Within DFT (r2SCAN), CsPbPS4 in #62 is found to have a magnetic moment per atom of 0.00 Bohr magnetons per atom.
FeRuO4 in I41md (double counting: following, kelvin: 600) was studied in PBEsol+DMFT at 600 K, where its magnetic-ion contribution to the states at the poorer edge of that gap equals 0.0 %.
Within hybrid DFT (HSE06), KMnH3 in #194 is found to have a magnetic moment per atom of 0.00 Bohr magnetons per atom.
Within DFT (PBE), Li3AsO4 in #31 is found to have an average volume per atom of 10.8 Å³/atom.
NaOH in Pnma was studied in DFT (PBE), where its volumetric mass density equals 1.75 g cm⁻³ and its energy of cohesion equals 3.47 eV atom⁻¹. In experiments on NaOH (Cmcm), the density is 2.03 g/cm³ and the cohesive energy is 999.75 kJ/mol (enthalpy of atomisation at 298.15 K).
Within DFT (r2SCAN), RaNbF6 in #166 (remark: the magnetic order is undecided) is found to have a magnetic moment per atom of 0.12 Bohr magnetons per atom.
SrAlPbH in #156 was studied in r2SCAN with spin-orbit coupling, where its r²SCAN band gap including spin–orbit coupling equals 0.32 eV.
SrNi2AlO6 in #12 was studied in DFT (r2SCAN), where its average volume per atom equals 12.1 Å³/atom.
KGaSi2O6 in C2 was studied in DFT (r2SCAN), where its formation enthalpy equals -2.64 eV atom⁻¹.
Within DFT (r2SCAN), TlAuUNTe in #129 (remark: the magnetic order is undecided) is found to have a largest local moment of 1.36 Bohr magnetons, a magnetisation μ_0M of 0.00 T and an absolute DOS spin polarization at E_F of 0.0 %.
Within DFT (r2SCAN), Li5Nd4LuSe2S8 in P1 is found to have an average volume per atom of 24.3 Å³/atom.
Within DFT (r2SCAN), delta′-Ti2N is found to have an incompressibility of 193 GPa.
CrAl8 in #148 was studied in DFT (r2SCAN), where its largest local moment equals 2.87 Bohr magnetons, its magnetisation μ_0M equals 0.00 T, its absolute DOS spin polarization at E_F equals 0.0 % and its magnetic energy difference ΔE = E_other − E_FM (lowest-energy other order) equals -112 meV per magnetic atom.
Within DFT (r2SCAN), Rb3Ag2Au5 in #65 is found to have a formation enthalpy of -0.25 eV atom⁻¹.
Tl3NbTe4 in I-43m was studied in G0W0 with the Wannier-Mott model (from r2SCAN), where its energy of the lowest-lying direct excitonic state at the G₀W₀+BSE level equals 2.05 eV.
NbMnSi in P-62m (j: 0.89, double counting: fixed, kelvin: 600) was studied in PBEsol+DMFT at 600 K with J = 0.89 eV and a fixed double counting, where its relative DMFT spectral weight of the magnetic ions at the poorer gap edge (taken as 0 for no gap or a gap set by a wide band) equals 0.0 %.
Within r2SCAN+U, BaFe(CO3)2 in C2/m is found to have a volumetric mass density of 4.16 g cm⁻³ and an energy relative to competing phases of 22 meV per atom.
Hg3SiSe2F6 in #164 was studied in r2SCAN+rVV10, where its computed lowest direct bandgap equals 3.41 eV.
Within DFT (r2SCAN), MgCrF6 in #148 is found to have a computed band-gap energy of 0.66 eV.
Within r2SCAN+rVV10, FePS in #14 is found to have a magnetic moment per atom of 0.00 Bohr magnetons per atom.
ScAlO3 in #148 was studied in DFT (r2SCAN), where its volumetric mass density equals 3.97 g cm⁻³, its energy relative to competing phases equals 69 meV per atom and its energy of cohesion equals 6.74 eV atom⁻¹. In the lab, ScAlO3 (perovskite, Pnma) shows a density of 4.28 g/cm³.
Within DFT (r2SCAN), Ni2Pd4CuZn in #139 (remark: the magnetic order is undecided) is found to have a magnetic moment per atom of 0.32 Bohr magnetons per atom.
Within DFT (r2SCAN), Na3ScMoO5 in C2/m is found to have an average volume per atom of 11.5 Å³/atom.
Within hybrid DFT (HSE06), Rb3LaI3Br3 in #15 is found to have a computed band-gap energy of 4.57 eV.
Na23Tb3Mn10O36 in #5 was studied in r2SCAN+U (remark: 4f moments left out; the magnetic order is undecided), where its largest local moment equals 2.77 Bohr magnetons, its magnetisation μ_0M equals 0.27 T and its magnetic energy difference ΔE = E_other − E_FM (lowest-energy other order) equals -2 meV per magnetic atom.
Within DFT (PBE), half-Heusler LiZnAs in #216 is found to have a volumetric mass density of 4.61 g cm⁻³, an energy relative to competing phases of -111 meV per atom and an energy of cohesion of 2.42 eV atom⁻¹. Experiment gives LiZnAs (F-43m) a density of 4.58 g/cm³ (zincblende).
Within DFT (r2SCAN), Ti2In3 in P4/m is found to have a volumetric mass density of 7.41 g cm⁻³, an energy of cohesion of 3.52 eV atom⁻¹ and a DOS(E_F) of 0.618 per eV per atom.
Within DFT (PBE), LaScS3 in #62 is found to have a computed band-gap energy of 1.68 eV.
RbMn2(PO4)2 in #2 was studied in DFT (r2SCAN), where its volumetric mass density equals 3.53 g cm⁻³ and its energy of cohesion equals 5.12 eV atom⁻¹.
Within DFT (r2SCAN), PbPt3Se5 in P31m is found to have a magnetic moment per atom of 0.00 Bohr magnetons per atom.
Within r2SCAN+U+rVV10, NiMn6Cl14 in #147 is found to have an average volume per atom of 21.8 Å³/atom.
Within PBE force theorem, mean field, Ni11Zn in #12 (transition: Curie) is found to have a Curie point from molecular-field theory with force-theorem exchange constants of 325 K.